Calculated properties

Formula & System & Functional & Remark & Log10 of an upper bound on the rate constant in s⁻¹ (300 °C, in 100 Pa of N2) \\
\hline
the gas-phase reaction Al(dmap)I2 → Al(dmap)I + I & dmap: 1-dimethylamino-2-propoxide & a collision-limit estimate on ωB97M(2)//PBE0-D3(BJ) with Lindemann falloff & not checked against measurements & -16.6 \\
gas-phase reaction CHCCHCCF2 → CHCCCCF2 + H & - & a collision-limit estimate on PBE0-D3(BJ) with Lindemann falloff & not checked against measurements & -12.3 \\
the gas-phase reaction Ru(C2H5)Cp(CO)2 → RuHCp(CO)2 + C2H4 & - & transition-state theory on r2SCAN-D4//PBE0-D3(BJ) with Lindemann falloff & the same calculation in ωB97M-V missed its lab check on main-group rates; a bond opens before this saddle, over an unknown barrier & -4.5 \\
gas-phase reaction Ru(C2H5)Cp(CO)2 → RuCp(CO)2 + C2H5 & - & a collision-limit estimate on PBE0-D3(BJ) with Lindemann falloff & not checked against measurements & 1.0 \\
gas-phase reaction MoOBr3 → MoOBr2 + Br & - & a collision-limit estimate on r2SCAN-D4//PBE0-D3(BJ) with Lindemann falloff & not checked against measurements & -11.0 \\
gas-phase reaction PH3 → PH2 + H & - & a collision-limit estimate on ωB97M-V//PBE0-D3(BJ) with Lindemann falloff & not checked against measurements & -20.3 \\
gas-phase reaction Al(CH3)2F → Al(CH3)F + CH3 & - & a collision-limit estimate on ωB97M(2)//PBE0-D3(BJ) with Lindemann falloff & not checked against measurements & -14.2 \\
gas-phase reaction Al(CH3CH(CH3)O)(CH3)2 → Al(CH3CHO)(CH3)2 + CH3 & - & a collision-limit estimate on r2SCAN-D4//PBE0-D3(BJ) with Lindemann falloff & not checked against measurements & -9.3 \\
gas-phase reaction iPr-dad → CH3CH(CH3)NCHCHNCHCH3 + CH3 & iPr-dad: 1,4-diisopropyl-1,4-diazabutadiene & a collision-limit estimate on ωB97M-V//PBE0-D3(BJ) with Lindemann falloff & not checked against measurements & -7.1 \\
the gas-phase reaction MoCl4 → MoCl3 + Cl & - & a collision-limit estimate on CCSD(T)//PBE0-D3(BJ) with Lindemann falloff & not checked against measurements & -13.0 \\
gas-phase reaction IrI3 → IrI2 + I & - & a collision-limit estimate on r2SCAN-D4//PBE0-D3(BJ) with Lindemann falloff & not checked against measurements; a ground state's spin is unsure; spin-orbit coupling is treated only roughly & -4.0 \\
gas-phase reaction N2H4 → 2 NH2 & - & a collision-limit estimate on ωB97M-V//PBE0-D3(BJ) with Lindemann falloff & not checked against measurements & -11.6 \\
gas-phase reaction cyclo[C(CH2CH3)CH2CH2CH2CH2CH] → cyclo[C(CH2)CH2CH2CH2CH2CH] + CH3 & - & a collision-limit estimate on PBE0-D3(BJ) with Lindemann falloff & not checked against measurements & -8.7 \\
gas-phase reaction AlBr2I → AlBr2 + I & - & a collision-limit estimate on PBE0-D3(BJ) with Lindemann falloff & not checked against measurements & -15.7 \\
gas-phase reaction MeCpH → MeCp + H & MeCpH: 1-methylcyclopentadiene & a collision-limit estimate on ωB97M(2)//PBE0-D3(BJ) with Lindemann falloff & not checked against measurements & -13.8 \\
gas-phase reaction cyclo[CH(SiCl3)CHCHCHCH] → cyclo[C(SiCl3)CHCHCHCH] + H & - & a collision-limit estimate on PBE0-D3(BJ) with Lindemann falloff & not checked against measurements & -13.0 \\
gas-phase reaction CH3C(CH3)C(CH3)CH3 → CH3C(CH3)CCH3 + CH3 & - & a collision-limit estimate on ωB97M(2)//PBE0-D3(BJ) with Lindemann falloff & not checked against measurements & -17.8 \\
gas-phase reaction Al(acac)Cl2 → AlCl2 + acac & acac: acetylacetonate & a collision-limit estimate on ωB97M-V//PBE0-D3(BJ) with Lindemann falloff & not checked against measurements & -32.7 \\
gas-phase reaction SiH3Cl → SiH3 + Cl & - & a collision-limit estimate on CCSD(T)//PBE0-D3(BJ) with Lindemann falloff & not checked against measurements & -26.2 \\
gas-phase reaction OCHCHCO → OCCHCO + H & - & a collision-limit estimate on PBE0-D3(BJ) with Lindemann falloff & not checked against measurements & -15.8 \\
the gas-phase reaction Al(CH3)Br2 → AlBr2 + CH3 & - & a collision-limit estimate on PBE0-D3(BJ) with Lindemann falloff & not checked against measurements & -12.5 \\
gas-phase reaction CH3C(CH3)C(CH3)CH3 → CH3C(CH2)C(CH3)CH3 + H & - & a collision-limit estimate on ωB97M(2)//PBE0-D3(BJ) with Lindemann falloff & not checked against measurements & -15.7 \\
gas-phase reaction AlH2(Me-amd) → AlH2 + Me-amd & Me-amd: N,N'-dimethylacetamidinate & a collision-limit estimate on ωB97M-V//PBE0-D3(BJ) with Lindemann falloff & not checked against measurements & -27.2 \\
gas-phase reaction CH3NCHC(CH2)OH → CH2C(OH)CHN + CH3 & - & a collision-limit estimate on PBE0-D3(BJ) with Lindemann falloff & not checked against measurements & -11.2 \\